First-principles data

Calculations on Ag<sub>2</sub>PdSn (space group #123) with DFT-PBEsol yield a near-Fermi-level density of states (DOS, window half-width ≈ 0.4 eV) of 0.392 states/eV per atom and a highest Gamma-point phonon wavenumber of the calculated cell of 182.6 1/cm.
Calculations on K<sub>3</sub>CrMo<sub>2</sub>O<sub>6</sub> (space group #12) with DFT (LDA) (remark: not the ground state) yield a near-Fermi-level density of states (DOS, window half-width ≈ 0.4 eV) of 0.260 states/eV per atom, a spin polarization ratio near the Fermi energy of 10.31 % and a maximum atom-resolved spin moment of 2.572 μ_B.
Calculations on Nb<sub>3</sub>SeTe<sub>8</sub> (space group #12) with TM yield a near-Fermi-level density of states (DOS, window half-width ≈ 0.4 eV) of 0.675 states/eV per atom.
Calculations on Ga<sub>7</sub>NP<sub>3</sub>Bi<sub>3</sub> (space group #160) with optB88-vdW yield a near-Fermi-level density of states (DOS, window half-width ≈ 0.4 eV) of 0.199 states/eV per atom.
Calculations on LaRh (space group #11) with DFT-r2SCAN yield a near-Fermi-level density of states (DOS, window half-width ≈ 0.4 eV) of 0.460 states/eV per atom.
Calculations on NbMo<sub>3</sub>Se<sub>7</sub>Te (space group #156) (external pressure of 4.5 GPa) with SCAN+rVV10 yield a near-Fermi-level density of states (DOS, window half-width ≈ 0.4 eV) of 0.246 states/eV per atom.
With DFT-r2SCAN, we obtain for BaPtGaSn<sub>2</sub> (space group #42) a near-Fermi-level density of states (DOS, window half-width ≈ 0.4 eV) of 0.346 states/eV per atom.
With DFT-PBEsol, we obtain for YZrSn2 (space group Pm) a near-Fermi-level density of states (DOS, window half-width ≈ 0.4 eV) of 0.453 states/eV per atom and a highest Gamma-point phonon wavenumber of the calculated cell of 214.7 1/cm.
Calculations on CoSn (space group Cmcm) with MS1 yield a near-Fermi-level density of states (DOS, window half-width ≈ 0.4 eV) of 0.881 states/eV per atom.
Calculations on Y4Cu2LiAgC2 (space group I4/mmm) with BEEF-vdW yield a near-Fermi-level density of states (DOS, window half-width ≈ 0.4 eV) of 0.739 states/eV per atom and a ΔH<sub>mix</sub> relative to Y<sub>2</sub>CuAgC (P4/mmm) and Y<sub>2</sub>CuLiC (P4/mmm) of -2.456 meV/atom.
With DFT-PBEsol, we obtain for Rh<sub>2</sub>NiAl<sub>3</sub> (space group #123) a near-Fermi-level density of states (DOS, window half-width ≈ 0.4 eV) of 0.391 states/eV per atom.
With DFT-PBEsol, we obtain for AuNi<sub>2</sub>Si (space group #140) a near-Fermi-level density of states (DOS, window half-width ≈ 0.4 eV) of 0.534 states/eV per atom, a modulus of rigidity (Hill average) of 58.02 GPa, a Young's modulus (Voigt–Reuss–Hill average) of 157.8 GPa, a C11 of 278.6 GPa, a C12 of 126.2 GPa and a C13 of 147.4 GPa.
Calculations on Ca<sub>6</sub>AgAuAl<sub>4</sub> (space group #139) (cell parameters taken from Ca<sub>6</sub>AgAuIn<sub>4</sub>) with HSEsol yield a near-Fermi-level density of states (DOS, window half-width ≈ 0.4 eV) of 0.458 states/eV per atom.
With DFT-PBEsol, we obtain for ZrTi2N3 (space group P4/mmm) a near-Fermi-level density of states (DOS, window half-width ≈ 0.4 eV) of 0.400 states/eV per atom, a modulus of rigidity (Hill average) of 180.8 GPa, a Young's modulus (Voigt–Reuss–Hill average) of 445.6 GPa, a C11 of 515.4 GPa, a C12 of 205.3 GPa and a C13 of 115.2 GPa.
Calculations on LaYBi<sub>2</sub> (space group #12) with HISS yield a near-Fermi-level density of states (DOS, window half-width ≈ 0.4 eV) of 0.086 states/eV per atom.
Calculations on LaRuGeSi<sub>2</sub> (space group #42) with DFT-PBEsol yield a near-Fermi-level density of states (DOS, window half-width ≈ 0.4 eV) of 0.376 states/eV per atom.